DFT results

Within r2SCAN meta-GGA, an In atom (bonded to 5 O; to 6 O without the defect; 2.37 Å from the defect) at an O vacancy (charge +2; the missing O was bonded to 2 In and 2 Zn; nearest metals Zn at 2.2 Å, In at 2.4 Å, In at 2.4 Å, Ga at 3.0 Å and Zn at 3.5 Å) in amorphous InGaZnO4 (remark: not checked against measurements; a learned potential made the glass; includes a lasting rearrangement of the glass; without the cell's charged background, about 0.2 eV higher per unit of positive charge; with the core hole its sign may differ) is found to have an initial-state In 1s binding-energy shift (relative to its element's mean in the defect-free film) of 0.28 eV and an initial-state In 1s binding-energy shift (relative to the same atom without the defect) of 0.40 eV.